We ran DD-PBE0 on r²SCAN geometries on Ir_i in amorphous Y2O3 (+2 charge state, Fermi level at the middle of the gap, averaged over supercells using the most stable site in each) (remark: not checked against measurements; a learned potential made the glass; the glass settled further in some cells) and found that its solution energy referenced to the isolated Ir atom is -5.12 eV. When Na on Pt's site in PtAl2 (Fm-3m) (rich limits set by the pure elements or spontaneous vacancies, ignoring other compounds) is calculated with r²SCAN (remark: not checked against measurements), the heat of solution of bulk sodium at the Pt-rich limit is 4.63 eV and the heat of solution of bulk sodium at the Al-rich limit is 1.73 eV. We ran r²SCAN+rVV10 on r²SCAN geometries on Ni_i in amorphous Al3O3N (+3 charge state, Fermi level at the middle of the gap, averaged over supercells using the most stable site in each) (remark: not checked against measurements; a learned potential made the glass; the glass settled further in some cells) and found that its E_sol vs. bulk Ni is 4.03 eV and its solution energy referenced to the isolated Ni atom is -0.82 eV. We ran RPBE on r²SCAN geometries on substitutional Mg on the Ru site (MgRu) in Ru2Al3 (No. 139) (element-rich limits at μ_i = μ_i(pure element) or where a vacancy formation energy reaches zero, other compounds neglected) (remark: not checked against measurements) and found that its heat of solution of bulk magnesium at the Ru-rich limit is 1.94 eV and its heat of solution of bulk magnesium at the Al-rich limit is 0.25 eV. We ran PBEsol on r²SCAN geometries on interstitial Be in Ta4N5 (I4/m) (remark: not checked against measurements) and found that its E_sol(Be) vs. bulk Be is 0.61 eV. We ran RPBE on rescaled r²SCAN geometries on O bound to the Ta vacancy in Ta5N6 (No. 193) (energetically preferred Ta site, 2 Ta and 4 N around O, vacancy creation energy counted, O supplied by H2O giving off H2, removed Ta transferred to its elemental reservoir) (remark: not checked against measurements; the real crystal is probably full of vacancies, unlike this ideal one; a site further from the vacancy may bind it more) and found that its solution energy without ZPE correction is 3.36 eV and its impurity solution energy after r2SCAN zero-point correction is 3.17 eV. We ran PBEsol on r²SCAN geometries on Sb_i in amorphous Ru50Ti50 (largest interstitial voids as initial sites, relaxed, arithmetic mean over sites) (remark: not checked against measurements; a learned potential made the glass) and found that its E_sol vs. bulk Sb is 0.09 eV and its transition-state solution energy for the easiest hop, relative to bulk antimony is 1.02 eV. When interstitial Ru (Ru(i)) in Ni2Si (No. 62) is calculated with PBEsol on r²SCAN geometries (remark: not checked against measurements; it pushes an atom of Ni off its site), the E_sol(Ru) vs. bulk Ru is 3.25 eV. When one triplet O2 molecule in non-crystalline TiSi2O6 (deepest energy well in a single cell, centered 3.11 Å from the closest atom of the undisturbed matrix, with a closest O–O contact of 3.11 Å) is calculated with r²SCAN on r²SCAN+rVV10 geometries (remark: not checked against measurements; a learned potential made the glass; the search can miss sites where the gas takes an electron or reacts), the E_sol (vs. free gas, < 0 if bound) is -0.13 eV. We ran RPBE on r²SCAN geometries on substitutional Zr on the Si site (ZrSi) in RhSi (No. 62) (element-rich limits at μ_i = μ_i(pure element) or where a vacancy formation energy reaches zero, other compounds neglected) (remark: not checked against measurements) and found that its heat of solution of bulk zirconium at the Rh-rich limit is -0.18 eV and its heat of solution of bulk zirconium at the Si-rich limit is 1.40 eV. We ran RPBE on r²SCAN geometries on substitutional Mn on the Ir site (MnIr) in IrSi (No. 62) (remark: not checked against measurements) and found that its solution energy of Mn relative to bulk Mn and bulk Ir is 0.47 eV. We ran RPBE on r²SCAN geometries on Sb_i in amorphous Pd80Si20 (largest interstitial voids as initial sites, relaxed, arithmetic mean over sites) (remark: not checked against measurements; a learned potential made the glass) and found that its E_sol vs. bulk Sb is -0.27 eV and its transition-state solution energy for the easiest hop, relative to bulk antimony is 0.52 eV. We ran RPBE on r²SCAN geometries on substitutional Cr on the Hf site (CrHf) in HfC (No. 225) (element-rich limits at μ_i = μ_i(pure element) or where a vacancy formation energy reaches zero, other compounds neglected) (remark: not checked against measurements) and found that its heat of solution of bulk chromium at the Hf-rich limit is 2.45 eV and its heat of solution of bulk chromium at the C-rich limit is 1.33 eV. When interstitial Al in HfB2 (P6/mmm) is calculated with PBEsol on r²SCAN geometries (remark: not checked against measurements; may not be converged with the cell's size; it pushes an atom of B off its site), the E_sol(Al) vs. bulk Al is 9.34 eV. We ran r²SCAN on substitutional vanadium on the Zr site in ZrN (No. 225) (element-rich limits at μ_i = μ_i(pure element) or where a vacancy formation energy reaches zero, other compounds neglected) (remark: not checked against measurements) and found that its heat of solution of bulk vanadium at the Zr-rich limit is 1.15 eV and its heat of solution of bulk vanadium at the N-rich limit is -1.07 eV. We ran PBEsol on r²SCAN geometries on an extra Ti atom in fluorosilicate glass (SiOF) with 7% F (charge +3, Fermi level at mid-gap, mean over cells' lowest sites) (remark: not checked against measurements; the glass is a bond-switching model) and found that its E_sol vs. bulk Ti is 4.74 eV and its solution energy referenced to the isolated Ti atom is -1.08 eV. When Y on Al's site in NbAl3 (I4/mmm) (the lowest of the inequivalent sites) is calculated with r²SCAN (remark: not checked against measurements), the solution energy of Y relative to bulk Y and bulk Al is 1.92 eV. We ran RPBE on r²SCAN geometries on interstitial Au in TaN (P-6m2) (remark: not checked against measurements; it pushes an atom of N off its site) and found that its E_sol(Au) vs. bulk Au is 13.11 eV. We ran r²SCAN+rVV10 on rescaled r²SCAN geometries on He bound to the Al vacancy in TiAlN2 (No. 141) (He next to 6 N and 4 Al, one Ti atom moved from its own site to a site of Al, including the vacancy's formation, He taken from He gas, removed Al referred to the pure element) (remark: not checked against measurements) and found that its solution energy without ZPE correction is 2.24 eV and its impurity solution energy after r2SCAN zero-point correction is 2.35 eV. When one Ne atom in non-crystalline ZrSiO4 (site of lowest insertion energy in one supercell, nearest atom of the unperturbed glass 2.81 Å from its center, tightest contact Ne–O 2.83 Å) is calculated with r²SCAN+rVV10 (remark: not checked against measurements; a learned potential made the glass), the E_sol (vs. free gas, < 0 if bound) is -0.16 eV and the ZPE correction to E_sol is 0.01 eV. When substitutional Cr on the Mo site (CrMo) in MoC (No. 187) is calculated with PBEsol on r²SCAN geometries (remark: not checked against measurements), the solution energy of Cr relative to bulk Cr and bulk Mo is 0.67 eV. When substitutional Ge on the Nb site (GeNb) in Nb4N3 (No. 139) (most stable of the symmetry-inequivalent sites, chemical-potential limits from the pure elements or the onset of spontaneous vacancies, other compounds neglected) is calculated with optB86b-vdW on r²SCAN geometries (remark: not checked against measurements), the heat of solution of bulk germanium at the Nb-rich limit is 2.99 eV and the heat of solution of bulk germanium at the N-rich limit is 0.98 eV. We ran PBEsol on r²SCAN geometries on substitutional Ag on the Ti site (AgTi) in TiSi2 (No. 63) (remark: not checked against measurements) and found that its solution energy of Ag relative to bulk Ag and bulk Ti is 4.52 eV. We ran r²SCAN+rVV10 on r²SCAN geometries on Rh_i in amorphous GeO2 (+2 charge state, Fermi level at the middle of the gap, averaged over supercells using the most stable site in each) (remark: not checked against measurements; a learned potential made the glass) and found that its E_sol vs. bulk Rh is 2.29 eV and its solution energy referenced to the isolated Rh atom is -3.50 eV.